Calculated properties

Q: What does GW (G₀W₀@r²SCAN) give for ordered In0.75Al0.25Sb [Pm]?
A: The theoretical largest energy gap near the Fermi level is 0.615 eV and the theoretical gap between the highest occupied and lowest unoccupied levels is 0.615 eV.